First-principles data

| crystal | symmetry | system | theory | remark | computed energy gap [eV] | experiment |
|---|---|---|---|---|---|---|
| Ir2GeSi2 | I4/mmm | +0.75% biaxial strain in the (001) plane | r²SCAN | - | 0.00 | - |
| Al2NP | No. 160 | +1% [1-100] uniaxial strain | PBE0 | doubtful: the step to a band edge, which was taken from another method's bands, may not hold here | 0.00 | - |
| Sb2CoNiO6 | No. 99 | - | BLYP | - | 0.00 | - |
| La2Ti2O7 | No. 227 | same cell size and shape as La2Hf2O7 | r²SCAN | - | 3.03 | unstrained La2Ti2O7 (monoclinic perovskite, P21): band gap = 3.8 eV |
| paraelectric LiNbO3 | - | (0001)-plane biaxial strain: +1.5% | WC | - | 2.36 | unstrained LiNbO3 (R3c): optical gap = 3.8 eV (single crystal, approximate, absorption edge at 330 nm) |
| hexagonal GeSb4Te7 | P-3m1 | - | HSE06@PBE | doubtful: the step to a band edge, which was taken from another method's bands, may not hold here | 0.26 | GeSb4Te7 (amorphous): optical gap = 0.5 eV (film, optical transmission) |
| BaSrHf2O6 | No. 25 | - | HSE06 | - | 5.21 | - |
| CoRhS2Br2 | - | 2D form | revPBE | - | 0.00 | - |
| In6GaSb7 | No. 160 | (0001) plane strained biaxially by +1.6%, remaining dimensions unchanged | revPBE | - | 0.00 | - |
| Ni2Cu | No. 164 | - | GGA-PBEsol | - | 0.00 | - |
| In3GaSe3S | No. 156 | - | HSE06 | - | 1.16 | - |
| Ga3N2P | P63mc | - | SCAN | - | 0.00 | - |
| LaYAl2O6 | No. 155 | (0001)-plane biaxial strain: -2.4% | HSE06@PBE | - | 6.43 | - |
| Ta4WTi2C7 | No. 8 | (001)-plane biaxial strain: -0.8% | LAK | - | 0.00 | - |
| TePBr | No. 187 | - | PBE+D3(BJ) | - | 0.00 | - |
| NiPdGe | No. 129 | - | GGA-PBE | - | 0.00 | - |
| Au2CuSn3 | P63/mmc | - | rev-vdW-DF2 | - | 0.00 | - |
| Cs4As3Cl3 | Cm | +2% biaxial strain in the (001) plane, other dimensions held | PBE+D3 | - | 0.34 | - |
| Y2In2AlGaN6 | No. 6 | - | GGA-PBE | - | 1.23 | - |
| Pb2STe | No. 12 | - | HSE06@PBE | - | 1.61 | - |
| PbGe | No. 156 | same cell size and shape as SnGe | GGA-PBE | - | 0.00 | - |
| rock-salt RbBr | Fm-3m | - | LDA | - | 4.03 | band gap = 7.4 eV (rocksalt) |
| NaLiTa2O6 | R3 | -1.5% uniaxial strain along [11-20] | HSE06@PBE | - | 5.18 | - |
| WMoS2Te2 | No. 156 | - | rev-vdW-DF2 | - | 0.19 | - |
| Al3In2P3Sb2 | No. 8 | same cell size and shape as Al3In2As3Sb2 | GGA-PBEsol | - | 0.57 | - |
| BeZnSe2 | No. 156 | under +4.5% shear between [0001] and [11-20] | HSE06@PBE | - | 3.10 | - |
| Mg2CdSn5O8 | No. 6 | under 6 GPa pressure | HSEsol | - | 0.19 | - |
| GeSi3O8 | No. 65 | (001)-plane biaxial strain: +1% | GW (G0W0@PBE) | - | 6.48 | - |
| ZnBi2Te4 | - | 2D form, biaxial in-plane strain ε = +1.2% | HSE06@PBE | - | 0.97 | - |
| CaGa2P2 | No. 194 | under 2 GPa pressure | LDA | - | 0.00 | - |
| TiSi2O6 | No. 21 | (001)-plane biaxial strain: +2% | LDA | - | 4.19 | - |
| Ag2Cu2PF | No. 99 | under 20 GPa pressure | GGA-PBEsol | - | 0.00 | - |